Simulation summary

compound & case & theory & remark & log10 of the equilibrium fractional coverage of the molecular (non-dissociated) precursor state at 250 °C, ignoring its reactions \\
\hline
clean tungsten (110) surface & tris(methylcyclopentadienyl)yttrium adsorbed, 1.13 nm² surface unit cell, gas-phase pressure of 10 Pa & transition-state theory on optB88-vdW//r2SCAN+rVV10 & not checked against measurements; crowded by its periodic images; the adsorbed molecule has a nearly broken bond & 0.0 \\
bare TiN(100) slab & dicarbonyl(cyclopentadienyl)(ethyl)ruthenium adsorbed on a full inhibitor layer of aniline (bound by aniline → C6H6N* + ½ H2; 4.5 per nm²), 1.78 nm² surface unit cell, gas-phase pressure of 10 Pa & transition-state theory on r2SCAN+rVV10 & not checked against measurements; with estimated vibrations & -10.1 \\
a-HfO$_{2}$ with a surface OH coverage of 6.7 per nm² & HfCl4 adsorbed on a full inhibitor layer of dichlorodimethylsilane (bound by SiMe2Cl2 + H* → SiC2H6Cl* + HCl; 3.3 per nm²), 1.19 nm² surface unit cell, gas-phase pressure of 10 Pa & transition-state theory on optB88-vdW//r2SCAN+rVV10 & not checked against measurements; one patch of a glass that a learned potential made; with estimated vibrations & -6.3 \\
clean ruthenium (0001) surface & tricarbonyl(trimethylenemethane)ruthenium adsorbed on a full inhibitor layer of acetone (bound by acetone → C3H5O* + ½ H2; 4.4 per nm²), 1.57 nm² surface unit cell, gas-phase pressure of 10 Pa & transition-state theory on rev-vdW-DF2//r2SCAN+rVV10 & not checked against measurements; it binds more strongly between the inhibitors; rates may be too high at low temperature; with estimated vibrations & -8.6 \\
a-SiO$_{2}$ with a surface OH coverage of 4.1 per nm² & bis(1-dimethylamino-2-propoxo)nickel adsorbed on a full inhibitor layer of (dimethylamino)trimethylsilane (bound by SiMe3(NMe2) + H* → SiC3H9* + C2H7N; 2.8 per nm²), 1.45 nm² surface unit cell, gas-phase pressure of 10 Pa & transition-state theory on ωB97M-V//r2SCAN+rVV10 & not checked against measurements; crowded by its periodic images; one patch of a glass that a learned potential made; the slab has a lower form; with estimated vibrations & -9.2 \\